Calculated properties

Compound & Space group & Case & Theory & Remark & Defect formation energy [eV] \\
\hline
Ti4GaAlN2 & P-6m2 & neutral O interstitial, 32-atom cell, from the pure elements & r2SCAN meta-GGA & - & -3.4 \\
Au$_{2}$Ag & Pnma, #62 & neutral silver-on-gold antisite ($\mathrm{Ag_{Au}}$) (site 2 of 2), supercell of 24 atoms, under gold-rich conditions & mBEEF & doubtful: it includes the strain energy of another functional's geometry & 0.1 \\
ZrSnS$_{3}$Te & P3m1, #156 & neutral lithium in an interstitial position ($\mathrm{Li_{i}}$), vs. pure elements, 24 atoms/cell & r²SCAN+D3(BJ) & - & -1.7 \\
AgSbTe2 & P-3m1 & neutral Ag vacancy (site 1 of 2), 36-atom cell, from the pure elements & TM & doubtful: it includes the strain energy of another functional's geometry & 0.4 \\
In$_{4}$GaAl$_{3}$N$_{8}$ & Pm, #6 & neutral gallium-on-indium antisite ($\mathrm{Ga_{In}}$) (site 4 of 4), vs. pure elements, 32 atoms/cell & r2SCAN meta-GGA & - & -1.3 \\
V$_{5}$Al$_{2}$C$_{3}$ & R$\bar{3}$m, #166 & neutral vanadium vacancy ($\mathrm{Vac_{V}}$) (site 3 of 3), vs. pure elements, 40 atoms/cell & PET-OMAD-S (machine-learned potential) & - & 3.4 \\
RhPt & P4/nmm, #129 & neutral platinum vacancy ($\mathrm{V_{Pt}}$), supercell of 32 atoms, under rhodium-rich conditions & PET-OMat-S (machine-learned potential) & - & 1.2 \\
Co$_{4}$InSe$_{8}$ & F$\bar{4}$3m, #216 & neutral selenium vacancy ($\mathrm{V_{Se}}$) (4-fold site), vs. pure elements, 26 atoms/cell & PET-OMat-S (machine-learned potential) & - & 1.6 \\